Task: estimate the HSE06 hybrid DFT result for an undercoordinated Si site (one dangling bond, back bonds to Ge, O and Si) with additional hydrogen near the interface of HfO2/SiO2 on (001)-oriented Si0.75Ge0.25 pseudomorphically strained to Si (depth 0.6 Å in Si0.75Ge0.25 from interface 1, upper Si0.75Ge0.25(001)/SiO2 interface) (remark: one site in one model; a lower structure may be missing; this method missed its lab check).
Answer: binding energy (positive if bound) relative to a free H atom (charge 0 before and after) 3.51 eV, binding energy (positive if bound) relative to a free H atom (Fermi level at the VBM of Si0.75Ge0.25) 3.24 eV, binding energy (positive if bound) relative to a free H atom (Fermi level at mid-gap of Si0.75Ge0.25) 3.51 eV and binding energy (positive if bound) relative to a free H atom (Fermi level at the CBM of Si0.75Ge0.25) 3.51 eV

Task: estimate the DFT-LDA result for wurtzite-type Al0.67Sc0.33N with boron substituted on 16.7% of the cation sites ((0001) film, in-plane biaxial strain -2%, a single quasi-random Al24Sc16B8N48 configuration) (remark: the same calculation in r2SCAN+rVV10 missed its lab check).
Answer: electromechanical coupling kt² 12.0 %

Task: estimate the r2SCAN on r2SCAN+rVV10 geometries result for a C atom (bonded to 3 H and Si; one of 3 alike) of intact adsorbed SiHMe3 on clean (110)-oriented NiAl surface (adsorption density 1.08 nm⁻²) (remark: the hole is probably overscreened in this small cell).
Answer: Bader charge of C (with the core hole, counting its charge) -1.44 e and adsorbate's gain of Bader electrons with the core hole (which overstates the charge transfer) 0.34

Task: estimate the rev-vdW-DF2 result for CHCHC(O)CHCC on Rh(211).
Answer: shortest bond from adsorbate C to surface Rh 1.94 Å, shortest bond from adsorbate O to surface Rh 2.12 Å, longest C-C bond length within the adsorbate 1.47 Å and C-O bond length within the adsorbate 1.30 Å

Q: What does r2SCAN on r2SCAN+rVV10 geometries give for reacted MeOH (split into CH3O (on Al) and H (on N)) on clean (10-10)-oriented AlN surface (adsorption density 1.08 nm⁻²) (remark: other products may be lower)?
A: The shift of the vacuum level by the adsorbate (relative to the adsorbate-free surface) is 0.17 eV.

Task: estimate the rev-vdW-DF2 result for the band of the Ge-H stretch of GeH bonded to three Ge (2 modes per cell) at the reacting site after the step SiH2Cl2(g) → SiHCl2* + H* (at two bonded surface atoms (bare Ge and bare Ge)) on otherwise H-covered Ge(110) (1.4 nm² cell) (remark: not checked against measurements; the product may have lower forms).
Answer: infrared intensity (per cell, field normal to the surface) 18 km/mol

Q: What does r2SCAN+rVV10 give for the reaction [C4H9S]* + AlMe3 → Me* + [C4H9S]AlMe2* (AlMe3 = trimethylaluminium) at a full inhibitor layer of butanethiol (bound by BuSH → C4H9S* + ½ H2; 5.7 per nm²), less one molecule per cell, on Ru (0001), bare (1.57 nm² surface unit cell) (remark: not checked against measurements; the separated products may be too high)?
A: The reaction energy (from the separated reactants to the separated products) is 1.24 eV.

Q: What does r2SCAN+rVV10 give for a Pca2_1 HfO2 (111) slab in vacuum (3 cation layers) (polar c axis, 4 O replaced by 2 F apiece on each surface per 45 Å² cell, faces labeled by the as-cut polarization) (remark: not checked against measurements; the film left that phase as it relaxed, and what it became depends on the search)?
A: The mean bond length of O bound to 3 cations (at the polarization's positive face) is 2.11 Å, the mean Bader charge of O bound to 3 cations (at the polarization's positive face) is -1.30 e, the mean bond length of O bound to 4 cations (at the polarization's positive face) is 2.18 Å and the mean Bader charge of O bound to 4 cations (at the polarization's positive face) is -1.33 e.

Task: estimate the r2SCAN meta-GGA result for C on O's site in wurtzite ZnO (space group P63mc) (charge -1, Cs symmetry, atom: the defect's C, with 4 Zn as neighbours).
Answer: single-atom (Einstein) wavenumber (stiffest axis, with all other atoms held) 589 cm-1, single-atom (Einstein) wavenumber (middle axis, with all other atoms held) 566 cm-1 and single-atom (Einstein) wavenumber (softest axis, with all other atoms held) 542 cm-1

Q: What does DFT (PBEsol) give for magnesium- and zirconium-codoped wurtzite AlN, with 16.7% and 16.7% of cation sites occupied, respectively ((0001) film, in-plane biaxial strain -3%, a single quasi-random Al32Mg8Zr8N48 configuration) (remark: not checked against measurements)?
A: The longitudinal sound speed along c at open circuit is 9.00 km/s.

Task: estimate the r2SCAN-D4//ωB97X-D3(BJ) result for dissociative ionization of gas-phase ICN by electron impact to give CN⁺ + I + 2e⁻ (parent molecule: cyanogen iodide).
Answer: thermochemical threshold energy at 0 K 17.23 eV

Q: What does r2SCAN+rVV10 give for the etch step (*O)3SiCl + HCl(g) → (*O)2SiCl2 + *OH (HCl breaking the Si-O back bond) on α-cristobalite SiO2(101) with 4.9 single silanols per nm² (1.63 nm² cell)?
A: The calculated gap of the thin slab with its surface states (before the step) is 6.64 eV, the calculated gap of the thin slab with its surface states (at the transition state) is 5.57 eV and the calculated gap of the thin slab with its surface states (with the products adsorbed) is 6.24 eV.

Task: estimate the B2GP-PLYP-D3(BJ)//ωB97X-D3(BJ) result for the gas-phase dissociative electron attachment e⁻ + GaMe2(vinyl) → GaMe(vinyl)⁻ + CH3 (remark: not checked against measurements).
Answer: thermochemical threshold energy at 0 K 2.12 eV

Q: What does LAK on r2SCAN geometries give for an O atom (bonded to 2 In and 1 Ga; 3.87 Å from the defect) at interstitial H (charge -1; as H on metal; nearest metals Ga at 1.6 Å, Ga at 2.6 Å, In at 2.7 Å, Zn at 2.9 Å and Ga at 3.0 Å) in amorphous InGaZnO4 (remark: such values missed their lab check; a learned potential made the glass; usually not the lowest form at this charge)?
A: The quadrupole coupling C_Q of ¹⁷O is 4.90 MHz.

Q: What does r2SCAN meta-GGA give for TiN (space group Fm-3m) (under a constant hydrostatic pressure of 4 GPa, in tension along [111], other stresses relaxed, stress and strain counted from the hydrostatic state)?
A: The distance between the Ti-N neighbours that the load stretches most (at 12.5% tensile strain) is 2.165 Å and the distance between the Ti-N neighbours that the load stretches most (at 15% tensile strain) is 2.179 Å.

Q: What does LAK on r2SCAN geometries give for an O atom (neighbours Ga at 1.90 Å (which has 4 O), Zn at 1.92 Å (4 O), In at 2.12 Å (5 O), In at 2.40 Å (6 O); 2.36 Å from the defect) at interstitial H (charge 0; as H on metal; nearest metals Zn at 1.7 Å, In at 2.5 Å, Ga at 2.6 Å, In at 2.7 Å and In at 2.7 Å) in amorphous In-Ga-Zn-O (In:Ga:Zn = 2:1:1) (remark: a learned potential made the glass; this form is never the stable one in HSE06)?
A: The net s spin on the atom (in its PAW sphere) is 0.006 electrons and the net p spin on the atom (in its PAW sphere) is 0.101 electrons.

Task: estimate the LAK on r2SCAN geometries result for an O atom (bonded to 4 In; 3.30 Å from the defect) at an O vacancy (charge +2; the missing O was bonded to 2 In and 1 Zn; nearest metals In at 2.1 Å, Zn at 2.2 Å, In at 2.6 Å, In at 3.3 Å and In at 3.4 Å) in amorphous In-Ga-Zn-O (In:Ga:Zn = 10:1:1) (remark: such values missed their lab check; a learned potential made the glass).
Answer: quadrupole coupling C_Q of ¹⁷O 2.33 MHz

Task: estimate the LAK on r2SCAN geometries result for an O atom (bonded to 3 In and 1 Ga; 3.63 Å from the defect) at interstitial H (charge +1; as a hydroxyl; nearest metals In at 2.5 Å, In at 2.6 Å, In at 2.8 Å, In at 2.9 Å and In at 2.9 Å) in amorphous indium-gallium oxide (3:1 In:Ga) (remark: such values missed their lab check; a learned potential made the glass).
Answer: quadrupole coupling C_Q of ¹⁷O 3.55 MHz

Task: estimate the CCSD(T)//ωB97X-D3(BJ) result for the gas-phase dissociative electron attachment e⁻ + In(O)Me → InO + CH3⁻ (remark: not checked against measurements).
Answer: thermochemical threshold energy at 0 K 2.31 eV

Task: estimate the RPBE//r2SCAN+rVV10 result for the reaction GeH4(g) → GeH3* + H* (dissociative adsorption; GeH3 goes to the Ge atom and H to the Si atom) at neighbouring atoms of two dimers in one row (bare Si and bare Ge) on clean Si(001)-2×1 (2.36 nm² cell) (remark: not checked against measurements; a state with two lone dangling bonds may have a lower, spin-polarized form).
Answer: reaction energy (from the separated reactants to the product) -1.11 eV

Q: What does r2SCAN on r2SCAN+rVV10 geometries give for an N atom (bonded to 3 H, and to Si of the surface) of intact adsorbed NH3 on bare CoSi2(111) slab whose topmost trilayer is Si–Co–Si (adsorption density 0.91 nm⁻²)?
A: The Bader charge of N (ground state) is -1.39 e, the Bader charge of N (with the core hole, counting its charge) is -1.48 e and the adsorbate's gain of Bader electrons with the core hole (which overstates the charge transfer) is 0.42.

Task: estimate the LAK on r2SCAN geometries result for an O atom (neighbours Ga at 1.86 Å (which has 4 O), Zn at 1.95 Å (3 O), Zn at 2.00 Å (4 O), Zn at 2.02 Å (4 O); 3.37 Å from the defect) at an O vacancy (charge +1; the missing O was bonded to 4 Zn; nearest metals Zn at 1.8 Å, Zn at 1.9 Å, Zn at 2.4 Å, Zn at 3.0 Å and Zn at 3.1 Å) in amorphous gallium-zinc oxide (1:5 Ga:Zn) (remark: a learned potential made the glass; this form is never the stable one in HSE06).
Answer: net s spin on the atom (in its PAW sphere) 0.004 electrons and net p spin on the atom (in its PAW sphere) 0.038 electrons

Q: What does r2SCAN meta-GGA give for a free-standing 0.68 nm thick (110) film of MoSi2 (space group I4/mmm) (3 atomic layers, 300 K, current along [1-10]) (remark: not checked against measurements)?
A: The ballistic conductance per width is 5.72 G₀/nm, the ballistic conductance per cross-sectional area is 0.652 ×10¹⁵ S/m², the ratio to the bulk's ballistic conductance per area is 5.80 and the ratio to the bulk's conductivity (at the same constant relaxation time) is 4.65.

Task: estimate the r2SCAN meta-GGA result for alumina (Al2O3) (space group R-3c) (corundum prototype, 1D strain along the normal to (0001), transverse lattice vectors frozen) (remark: past the first instability in r2SCAN).
Answer: strain energy (at 15% tensile strain) 257.1 meV/atom, strain energy (at 18% tensile strain) 354.4 meV/atom and strain energy (at 21% tensile strain) 454.3 meV/atom